Calculated properties

formula & space group & system & measured & theory & result \\
\hline
strontium calcium germanide (Sr3Ca2Ge) & P4132, no. 213 & - & - & DFT-r2SCAN & crystallographic density D_x 2.65 g/cc; energy relative to the most stable decomposition products 191 meV/atom; cohesion energy 2.42 eV/atom; DOS at the Fermi level 0.56 per eV per atom \\
intermetallic CaNiGa2 & Cmcm, no. 63 & - & - & r²SCAN+rVV10 & crystallographic density D_x 5.59 g/cc; energy relative to the most stable decomposition products 5 meV/atom; cohesion energy 3.83 eV/atom; DOS at the Fermi level 0.44 per eV per atom \\
Sn2AsSe & R-3m, no. 166 & - & - & DFT-PBEsol & crystallographic density D_x 6.61 g/cc; energy relative to the most stable decomposition products 36 meV/atom; DOS at the Fermi level 0.59 per eV per atom \\
scandium pyrosilicate & P21/c, no. 14 & - & Sc2Si2O7 (thortveitite, C2/m): density = 3.3 g/cm³ & r²SCAN+rVV10 & crystallographic density D_x 3.45 g/cc; energy relative to the most stable decomposition products -32 meV/atom; cohesion energy 6.94 eV/atom \\
monostrontium ruthenate & C2/c, no. 15 & - & SrRuO3 (orthorhombic, Pnma): density = 6.484 g/cm³ & DFT-r2SCAN & crystallographic density D_x 6.28 g/cc; energy relative to the most stable decomposition products 11 meV/atom; cohesion energy 5.36 eV/atom; DOS at the Fermi level 0.25 per eV per atom \\
barium lanthanum manganese nitride (BaLa2MnN5) & I4/mcm, no. 140 & - & - & DFT-r2SCAN & crystallographic density D_x 6.45 g/cc; energy relative to the most stable decomposition products 49 meV/atom; cohesion energy 5.16 eV/atom \\
Sc2TiN2 & P-3m1 & - & - & r²SCAN+D4 & crystallographic density D_x 4.23 g/cc; energy relative to the most stable decomposition products 104 meV/atom; DOS at the Fermi level 0.29 per eV per atom \\
thallium yttrium oxide (TlYO3) & P63cm, no. 185 & - & - & DFT-r2SCAN & crystallographic density D_x 7.61 g/cc; energy relative to the most stable decomposition products 5 meV/atom; cohesion energy 5.25 eV/atom \\
Zr4Hf8MgLi3N16 & P4/mmm, no. 123 & - & - & DFT-r2SCAN & crystallographic density D_x 9.48 g/cc; energy relative to the most stable decomposition products 28 meV/atom; cohesion energy 6.69 eV/atom; DOS at the Fermi level 0.16 per eV per atom \\
magnesium chromium tantalum oxide (Mg2CrTa2O8) & P-1, no. 2 & - & - & r²SCAN+U & crystallographic density D_x 6.62 g/cc; energy relative to the most stable decomposition products 63 meV/atom \\
zirconium titanium tantalum nitride (ZrTi3Ta16N24) & P312, no. 149 & - & - & DFT-r2SCAN & crystallographic density D_x 11.96 g/cc; energy relative to the most stable decomposition products 2 meV/atom; cohesion energy 7.42 eV/atom; DOS at the Fermi level 0.06 per eV per atom \\
(NO)(AsF6) & P1 & - & - & r²SCAN+rVV10 & crystallographic density D_x 3.34 g/cc; energy relative to the most stable decomposition products -76 meV/atom; cohesion energy 3.59 eV/atom \\
cobalt iron iridium sulfide (CoFe3IrS13) & P21, no. 4 & - & - & DFT-r2SCAN & crystallographic density D_x 4.89 g/cc; energy relative to the most stable decomposition products 25 meV/atom; cohesion energy 3.97 eV/atom \\
Ti2Ta & P6/mmm & - & - & r²SCAN+rVV10 & crystallographic density D_x 8.75 g/cc; cohesion energy 6.00 eV/atom; DOS at the Fermi level 0.775 per eV per atom \\
Sc4SiSe3 & I4/mmm, no. 139 & - & - & DFT-r2SCAN & crystallographic density D_x 4.52 g/cc; energy relative to the most stable decomposition products 2 meV/atom; cohesion energy 5.16 eV/atom; DOS at the Fermi level 0.41 per eV per atom \\
Ga4SiO8 & C2/m, no. 12 & - & - & DFT-r2SCAN & crystallographic density D_x 5.32 g/cc; energy relative to the most stable decomposition products 65 meV/atom; cohesion energy 5.22 eV/atom \\
intermetallic LiPd2Sn & Fm-3m, no. 225 & - & - & DFT-r2SCAN & crystallographic density D_x 9.00 g/cc; energy relative to the most stable decomposition products -50 meV/atom; cohesion energy 3.89 eV/atom; DOS at the Fermi level 0.38 per eV per atom \\
Cs4Te3S3 & P21/m, no. 11 & - & - & r²SCAN+rVV10 & crystallographic density D_x 4.48 g/cc; energy relative to the most stable decomposition products 24 meV/atom; cohesion energy 2.97 eV/atom \\
gadolinium beryllium iodide (Gd6BeI12) & R-3, no. 148 & - & - & DFT-r2SCAN & crystallographic density D_x 5.41 g/cc; energy relative to the most stable decomposition products 80 meV/atom; cohesion energy 3.63 eV/atom \\
intermetallic RbAg3Au2 & P6/mmm, no. 191 & - & - & DFT-r2SCAN & crystallographic density D_x 9.92 g/cc; energy relative to the most stable decomposition products 53 meV/atom; cohesion energy 2.81 eV/atom; DOS at the Fermi level 0.22 per eV per atom \\
KTe2O6 & R-3m & - & - & DFT-r2SCAN & crystallographic density D_x 4.69 g/cc; energy relative to the most stable decomposition products 16 meV/atom; cohesion energy 3.74 eV/atom \\
intermetallic HfMnFe4 & F-43m, no. 216 & - & - & DFT-r2SCAN & crystallographic density D_x 9.45 g/cc; energy relative to the most stable decomposition products 1 meV/atom; cohesion energy 4.84 eV/atom; DOS at the Fermi level 0.61 per eV per atom \\
monoclinic wolframite-type cupric tungstate & - & - & CuWO4 (P-1): density = 7.5 g/cm³ (298 K) & r²SCAN+U & crystallographic density D_x 7.90 g/cc; energy relative to the most stable decomposition products 11 meV/atom \\
intermetallic TiIn2 & P6/mmm, no. 191 & - & - & optB86b-vdW & crystallographic density D_x 7.41 g/cc; energy relative to the most stable decomposition products 237 meV/atom; DOS at the Fermi level 0.73 per eV per atom \\
sodium zinc silicide (NaZn9Si2) & I41/amd, no. 141 & - & - & DFT-r2SCAN & crystallographic density D_x 5.82 g/cc; cohesion energy 1.90 eV/atom; DOS at the Fermi level 0.284 per eV per atom \\
Ca11Si2N10 & Cm, no. 8 & no spin & - & DFT-r2SCAN & crystallographic density D_x 2.61 g/cc; cohesion energy 4.57 eV/atom \\
intermetallic RhPt2 & P-3m1, no. 164 & - & - & optB86b-vdW & crystallographic density D_x 18.37 g/cc; energy relative to the most stable decomposition products 17 meV/atom; DOS at the Fermi level 2.00 per eV per atom \\
nickel beryllium silicide (NiBeSi) & P4/nmm, no. 129 & - & - & DFT-r2SCAN & crystallographic density D_x 4.80 g/cc; cohesion energy 4.61 eV/atom; DOS at the Fermi level 0.42 per eV per atom \\
ScNbO4 & I41md & - & - & DFT-r2SCAN & crystallographic density D_x 4.70 g/cc; energy relative to the most stable decomposition products 38 meV/atom; cohesion energy 6.96 eV/atom \\
indium(II) oxide & I4/mmm, no. 139 & - & - & r²SCAN+rVV10 & crystallographic density D_x 6.03 g/cc; energy relative to the most stable decomposition products 21 meV/atom; cohesion energy 4.32 eV/atom \\
magnesium beryllium selenide (MgBeSe2) & I-42d, no. 122 & - & - & DFT-r2SCAN & crystallographic density D_x 3.72 g/cc; energy relative to the most stable decomposition products 44 meV/atom; cohesion energy 3.80 eV/atom \\
sodium silver tin sulfide (NaAgSnS3) & Cc, no. 9 & - & - & DFT-r2SCAN & crystallographic density D_x 3.66 g/cc; energy relative to the most stable decomposition products 36 meV/atom; cohesion energy 3.32 eV/atom \\